Within r2SCAN on HSE06 geometries, Sb on Zr's site in monoclinic ZrO2 (P21/c) (charge 0, spin 1/2, about C1 symmetry, nucleus: Zr with 7 O at 2.05 to 2.28 Å, 3.89 Å from the atom with the most spin) (remark: this charge is never the stable one; the isotropic part is numerically unsure by about 3 MHz; the isotropic part lacks core polarization; in a test radical the isotropic part was over 25% off the all-electron value) is found to have a ⁹¹Zr isotropic hyperfine coupling constant of -4.83 MHz.